HSE06 run on As4 Cd1 Ge2 Zn1 (No. 82) finished: calculated energy band gap = 0.8 eV